Calculated properties

a single Sn adatom on the Co(0001) surface was studied in RPBE (remark: the same calculation in r2SCAN+rVV10 missed its lab check on barriers), where its minimum activation energy for surface diffusion by hopping equals 0.023 eV.
Within PBEsol, a lone ruthenium adatom on a pseudomorphic Mo monolayer film on W(110) (remark: not checked against measurements; the added element's arrangement is assumed) is found to have a minimum activation energy for surface diffusion by hopping of 0.745 eV.
a lone Ru adatom on 3% biaxially compressed Rh(111) was studied in RPBE (remark: not checked against measurements), where its minimum activation energy for surface diffusion by hopping equals 0.124 eV.
Within r²SCAN+rVV10, a single Cu adatom on the Ag(111) surface (remark: this method missed its lab check on barriers) is found to have a minimum activation energy for surface diffusion by hopping of 0.082 eV.
a single Mo adatom on the Ru_0.75In_0.25 top layer of Ru(0001) was studied in r²SCAN+rVV10 (remark: not checked against measurements; the slab's magnetism may be an artefact; the added element's arrangement is assumed), where its minimum activation energy for surface diffusion by hopping equals 1.944 eV and its adatom–surface atom exchange barrier, E$_{ex}$ equals 2.276 eV.
an isolated Cu adatom on Cu(100) with 0.25 ML of Ti substituted into the surface layer was studied in r²SCAN+rVV10 (remark: not checked against measurements; the added element's arrangement is assumed), where its minimum activation energy for surface diffusion by hopping equals 0.644 eV and its adatom–surface atom exchange barrier, E$_{ex}$ equals 0.274 eV.
Within RPBE, a single F adatom on bare θ-TaN(0001), ending in Ta (remark: the same calculation in r2SCAN+rVV10 missed its lab check on barriers) is found to have a minimum activation energy for surface diffusion by hopping of 0.383 eV.
a single Cu adatom on the Mo_0.75Au_0.25 top layer of Mo(110) was studied in RPBE (remark: not checked against measurements; the added element's arrangement is assumed), where its minimum activation energy for surface diffusion by hopping equals 0.505 eV and its adatom–surface atom exchange barrier, E$_{ex}$ equals 0.432 eV.
a single Ta adatom on TiN(111) with 1 ML of O occupying the sites of the next N layer was studied in r²SCAN+rVV10 (remark: this method missed its lab check on barriers; an idealized termination), where its minimum activation energy for surface diffusion by hopping equals 1.244 eV.
Within r²SCAN+rVV10, a lone Mo adatom on 1.5% biaxially compressed Ti(0001) (remark: not checked against measurements; functionals disagree on its spin) is found to have a minimum activation energy for surface diffusion by hopping of 0.022 eV.
Within RPBE, a lone Ir atom adsorbed on Ta(110) with both in-plane lattice constants expanded by 1.5% (remark: not checked against measurements) is found to have a minimum activation energy for surface diffusion by hopping of 0.768 eV.
Within HSE06//r²SCAN+rVV10, a single Rh adatom on bare InAs(110) (remark: the same calculation in r2SCAN+rVV10 missed its lab check on barriers; the adatom is metastable, as it's lower once it enters or rearranges the surface; it lies within the top layers, so is no ordinary adatom) is found to have a minimum activation energy for surface diffusion by hopping of 0.497 eV and an E$_a$ for hopping along the second-fastest diffusion direction of 1.204 eV.
an isolated Co adatom on the bare AlN(10-10) surface was studied in HSE06//r²SCAN+rVV10 (remark: the same calculation in r2SCAN+rVV10 missed its lab check on barriers; functionals disagree on its spin), where its minimum activation energy for surface diffusion by hopping equals 0.485 eV and its E$_a$ for hopping along the second-fastest diffusion direction equals 1.324 eV.
Within PBEsol, a single Ti adatom on Pt(111) (remark: the same calculation in r2SCAN+rVV10 missed its lab check on barriers) is found to have a minimum activation energy for surface diffusion by hopping of 0.263 eV.
an isolated Ni adatom on Ni(111) was studied in RPBE (remark: the same calculation in r2SCAN+rVV10 missed its lab check on barriers), where its minimum activation energy for surface diffusion by hopping equals 0.096 eV.
a single Mo atom adsorbed on monolayer MoSe$_2$ was studied in PBEsol (remark: the same calculation in r2SCAN+rVV10 missed its lab check on barriers; assumes that the spin changes freely along the path; functionals disagree on its spin), where its minimum activation energy for surface diffusion by hopping equals 0.489 eV.